Simulation summary

| Crystal | Space group | Case | Functional | Remark | Result |
|---|---|---|---|---|---|
| Ag1 Ti2 | I4/mmm | -2.25% [001] uniaxial strain, lateral dimensions fixed | mBEEF | - | density of states N(E) averaged over approximately E_F ± 0.2 eV 0.461 states/eV per atom; Fermi velocity averaged over the Fermi surface 4.230 10⁵ m/s |
| BiSbP2Te6 | Cm | -4.5% biaxial strain in the (100) plane, other dimensions held | r2SCAN+D3(BJ) | - | density of states N(E) averaged over approximately E_F ± 0.2 eV 0.053 states/eV per atom; elastic strain energy 36.89 meV per atom; direction-averaged in-plane stress σ_ip (positive for tension) -4.679 GPa |
| Lu2 Pt5 Si2 | P4/mmm | - | WC | - | density of states N(E) averaged over approximately E_F ± 0.2 eV 0.332 states/eV per atom |
| Ga2 Ir3 Ti5 | P3m1 | - | OFR2 | - | density of states N(E) averaged over approximately E_F ± 0.2 eV 1.037 states/eV per atom |
| Co3Cu7 | Cm | on the lattice of Rh3Cu7 | r2SCAN | - | density of states N(E) averaged over approximately E_F ± 0.2 eV 0.547 states/eV per atom; degree of spin polarisation around E_F -50.50 %; largest on-site spin moment 1.937 μB |
| As1 Sb1 Sc1 | P4/nmm | - | HSE12s+SOC | doubtful | density of states N(E) averaged over approximately E_F ± 0.2 eV 0.568 states/eV per atom |
| Cd2 Fe3 Zn1 | P4/mmm | - | r2SCAN+SOC | - | density of states N(E) averaged over approximately E_F ± 0.2 eV 0.453 states/eV per atom; largest on-site spin moment 2.886 μB; magnitude of the largest atomic orbital magnetic moment 0.050 μB |
| Ir1 Mg1 O6 Zn2 | R3 | - | MS1 | - | density of states N(E) averaged over approximately E_F ± 0.2 eV 0.630 states/eV per atom |